Simulation summary

r²SCAN+D3(BJ) gives a neutral In monovacancy in β-indium(II) selenide (32-atom cell, Se-rich growth conditions) a defect formation energy of 1.7 eV.

r2SCAN gives a neutral S self-interstitial in Hg2CdS3 (space group I-4m2, #119) (30-atom supercell, elemental reference states) a defect formation energy of 1.2 eV.

r2SCAN predicts that substitutional Sn on the vanadium site in AlV4Se8 (space group F-43m, #216) (1 out of 8) (remark: doubtful: the cells may be in different spin or electronic states, so their differences needn't come from the stated change) has a density of states within about 0.4 eV of the Fermi level of 0.231 states/eV per atom, a spin polarisation near the Fermi level of 88.59 %, a net spin moment of the cell of 13 μB and a largest spin moment on one atom of 1.924 μB.

HSE06 gives In3Al2P2N2As (space group Pm) a calculated band gap of 0.0 eV.

HISS gives the PbClBr(001) surface (space group Pnma, #62) (13.7-Å-thick slab) (remark: doubtful: it includes the strain energy of another functional's geometry) a surface energy of 0.1 J/m2.

r2SCAN gives substitutional N on the O site (4-fold site) in NaC2O2 (space group P21/c, #14) (12.5% N substitution) a net spin moment of the cell of 1 μB and a largest spin moment on one atom of 0.300 μB.

r²SCAN+SOC gives substitutional Cu on the Ir site in D019 Ir3W (1 out of 18) a density of states within about 0.4 eV of the Fermi level of 0.556 states/eV per atom.

r2SCAN predicts that the Tl2BeSiTe4(100) surface (space group I-42m, #121) (8.3-Å-thick slab) has an ionization energy of 5.6 eV.